DFT results

## Si vacancy near the nitrided SiO2/4H-SiC interfaces on both polar faces, 0.6 Å into the 4H-SiC from interface 1, the Si face, (0001), of 4H-SiC against nitrided SiO2, at a site bonded to 3 C + 1 N, Fermi level at the VBM of 4H-SiC, against Si
r2SCAN results
remark: one site in one model; a broken-symmetry spin state; not checked against measurements
ΔEf, charge state -1: 8.95 eV